Calculations on monoclinic Hg<sub>2</sub>Ge<sub>2</sub>N<sub>3</sub>As [C2, #5] with r²SCAN yield a formation energy of 0.32 eV/atom. Calculations on hexagonal FrLuS<sub>2</sub> [P6<sub>3</sub>/mmc, #194] with r²SCAN yield a formation energy of -2.06 eV/atom. Calculations on monoclinic SrGaTaS<sub>5</sub> [C2/c, #15] with SevenNet-l3i5 (machine-learned potential) yield a formation energy of -1.11 eV/atom. Calculations on monoclinic BiSeBr (bismuth selenide bromide) [P2<sub>1</sub>/m, #11] with rVV10 yield a formation energy of -0.68 eV/atom. With optB88-vdW, we obtain for tetragonal TaNbMo [I4/mmm, #139] (remark: doubtful: it includes the strain energy of another functional's geometry) a formation energy of -0.06 eV/atom. Calculations on ZrSi3C4 [P-4m2] with HSE yield a formation energy of -0.10 eV/atom. With HSE06+D3(BJ), we obtain for monoclinic ordered ZrSe<sub>0.75</sub>S<sub>1.25</sub> [Cm, #8] a formation energy of -1.73 eV/atom. With r²SCAN+SOC, we obtain for hexagonal YZrSnC [P-6m2, #187] a formation energy of -0.81 eV/atom. With optB88-vdW, we obtain for rhombohedral Ba<sub>3</sub>PtAu<sub>2</sub>As<sub>3</sub> [R32, #155] a formation energy of -1.05 eV/atom. With PET-OMat-S (machine-learned potential), we obtain for tetragonal Pb<sub>3</sub>SnSe<sub>4</sub> [P4/mmm, #123] a formation energy of -0.53 eV/atom. With HSE, we obtain for orthorhombic Ag<sub>2</sub>InSn [Amm2, #38] (remark: doubtful: it includes the strain energy of another functional's geometry) a formation energy of 0.03 eV/atom. Calculations on monoclinic BiSb<sub>3</sub>Se<sub>4</sub>Te<sub>2</sub> [Pm, #6] with rev-vdW-DF2 yield a formation energy of -0.22 eV/atom. Calculations on tetragonal SrRhFeB<sub>2</sub> [I-4m2, #119] with RPA@PBEsol (remark: doubtful: it includes the strain energy of another functional's geometry) yield a formation energy of -0.28 eV/atom. With PET-OMAD-S (machine-learned potential), we obtain for tetragonal V<sub>4</sub>Au [I4/m, #87] a formation energy of -0.06 eV/atom. With PET-OMat-S (machine-learned potential), we obtain for double perovskite Cs<sub>2</sub>LiLuCl<sub>6</sub> a formation energy of -2.31 eV/atom. Calculations on trigonal Mg<sub>2</sub>PbS<sub>3</sub> [P-3m1, #164] with PET-MAD-S 1.6 (machine-learned potential) yield a formation energy of -1.33 eV/atom. With GGA-PBEsol, we obtain for tetragonal LaRhBN [P4/nmm, #129] a formation energy of -1.18 eV/atom. With GGA-PBEsol, we obtain for monoclinic K<sub>2</sub>ThGeSeS<sub>3</sub> [Pm, #6] a formation energy of -1.30 eV/atom. With GGA-PBEsol, we obtain for orthorhombic LiMgInO<sub>3</sub> [Imm2, #44] a formation energy of -2.14 eV/atom. Calculations on tetragonal Au<sub>2</sub>AlBSe<sub>4</sub> [I-4, #82] with PET-MAD-S 1.6 (machine-learned potential) yield a formation energy of -0.27 eV/atom. With RPA@r²SCAN, we obtain for AgPN2 [I-42d] a formation energy of -0.06 eV/atom. Calculations on AgCu [R-3m] with AM05 yield a formation energy of 0.12 eV/atom. With SOGGA, we obtain for hexagonal TaTiC<sub>2</sub> [P-6m2, #187] a formation energy of -0.14 eV/atom. Calculations on monoclinic Nb<sub>2</sub>Ta<sub>2</sub>CN<sub>3</sub> [Pm, #6] with LDA (remark: doubtful: it includes the strain energy of another functional's geometry) yield a formation energy of -1.26 eV/atom. Calculations on orthorhombic NbSbS [Immm, #71] with HSE yield a formation energy of -0.44 eV/atom. Calculations on monoclinic YIn<sub>5</sub>O<sub>9</sub> [Cm, #8] with SevenNet-0+D3(BJ) (machine-learned potential) yield a formation energy of -1.95 eV/atom. With HSE, we obtain for monoclinic MoVC [P2<sub>1</sub>/m, #11] a formation energy of -0.40 eV/atom. With r²SCAN, we obtain for orthorhombic W<sub>2</sub>Mo<sub>4</sub>RuAg [Pmmm, #47] a formation energy of 0.29 eV/atom. With r²SCAN+SOC, we obtain for HfZr2TaN4 [P3m1] a formation energy of -1.70 eV/atom. With N12, we obtain for GaAl3P2Bi2 [R3m] a formation energy of 0.02 eV/atom. Calculations on monoclinic ordered Ba<sub>2</sub>ZnSb<sub>1.5</sub>P<sub>0.5</sub> [Cm, #8] with GGA-PBEsol yield a formation energy of -0.89 eV/atom. Calculations on ScZrP2 [P4/mmm] with LDA yield a formation energy of -1.59 eV/atom.